Computed values

initially bare Rh(111), after adsorbing 12.1 Cl per nm², reaction Cl(g) → Cl(surface), 0.75 nm² cell
functional: RPBE//r2SCAN+rVV10
remark: r2SCAN+rVV10 missed its lab check; a rebuilt layer, which a real surface needn't reach; r2SCAN+rVV10's magnetism here may be an artefact
mean reaction energy (from zero up to this coverage): -2.24 eV